Computed values

w-Al0.67Sc0.33N(0001) capacitor (Pt(111) electrodes, shorted, V = 0), 8 cation planes thick, ordered alloy with zigzag chains of the rarer cation, fcc Pt strained to fit the film, abrupt single-domain model, with 1/3 N added for each outermost cation at its top interface, polarized away from the top interface by LDA on r2SCAN+rVV10 geometries (remark: not checked against measurements) → n-type Schottky barrier shift at the top interface with respect to the stoichiometric case 0.35 eV
polar Pca2_1 Hf0.5Zr0.5O2(001) slab between the (110) faces of two molybdenum electrodes shorted together, 8 cation planes thick, ordered alloy, bcc Mo strained to fit the film, abrupt single-domain model, polarization counted from cubic fluorite, with 1/2 O added for each outermost cation at its top interface, polarized away from the top interface by LDA on r2SCAN+rVV10 geometries (remark: not checked against measurements) → n-type Schottky barrier shift at the top interface with respect to the stoichiometric case -0.19 eV
(001)-oriented SrRuO3/P4mm-BaTiO3/SrRuO3 heterostructure with RuO2-terminated electrodes under short-circuit boundary conditions, 17 cation planes thick, ending in BaO, cubic perovskite SrRuO3 strained to fit the film, abrupt single-domain model, with Ca in place of all the outermost cations at its top interface, polarized away from the top interface by PBEsol on r2SCAN+rVV10 geometries (remark: not checked against measurements; sensitive to spin; a band edge is near the Fermi level in r2SCAN+rVV10, so carriers may spill into the film; sensitive to spin in the reference capacitor) → n-type Schottky barrier shift at the top interface with respect to the stoichiometric case 0.01 eV
polar Pca2_1 Hf0.5Zr0.5O2(001) slab between the (110) faces of two tungsten electrodes shorted together, 8 cation planes thick, ordered alloy, bcc W strained to fit the film, abrupt single-domain model, polarization counted from cubic fluorite, with Al in place of all the outermost cations and 1/2 O removed for each outermost cation at its top interface, polarized toward the top interface by RPBE on r2SCAN+rVV10 geometries (remark: not checked against measurements) → n-type Schottky barrier shift at the top interface with respect to the stoichiometric case -0.36 eV
w-Al0.67Sc0.33N(0001) capacitor (Mo(110) electrodes, shorted, V = 0), 8 cation planes thick, ordered alloy with zigzag chains of the rarer cation, bcc Mo strained to fit the film, abrupt single-domain model, with 1 N added for each outermost cation at its top interface, polarized toward the top interface by LDA on r2SCAN+rVV10 geometries (remark: not checked against measurements) → n-type Schottky barrier shift at the top interface with respect to the stoichiometric case 0.60 eV
tetragonal P4mm PbTiO3(001) ferroelectric capacitor with Pt(001) electrodes under short-circuit boundary conditions, 17 cation planes thick, ending in TiO2, fcc Pt strained to fit the film, abrupt single-domain model, with Nb in place of all the outermost cations at its top interface, polarized away from the top interface by RPBE on r2SCAN+rVV10 geometries (remark: not checked against measurements) → n-type Schottky barrier shift at the top interface with respect to the stoichiometric case -0.37 eV
polar Pca2_1 Hf0.5Zr0.5O2(111) slab between the (0001) faces of two ruthenium electrodes shorted together, 6 cation planes thick, ordered alloy, hcp Ru strained to fit the film, abrupt single-domain model, polarization counted from cubic fluorite, with 1/2 O added for each outermost cation at its top interface, polarized away from the top interface by LDA on r2SCAN+rVV10 geometries (remark: not checked against measurements) → n-type Schottky barrier shift at the top interface with respect to the stoichiometric case 0.44 eV
a shorted capacitor of polar (Pca21) Hf0.5Zr0.5O2 (001) between Ti-ended TiN(111) electrodes, 8 cation planes thick, ordered alloy, rock-salt TiN strained to fit the film, abrupt single-domain model, polarization counted from cubic fluorite, with Ti in place of all the outermost cations at its top interface, polarized away from the top interface by PBEsol on r2SCAN+rVV10 geometries (remark: not checked against measurements; the film became distorted at an interface; the reference film became distorted at an interface) → n-type Schottky barrier shift at the top interface with respect to the stoichiometric case 0.40 eV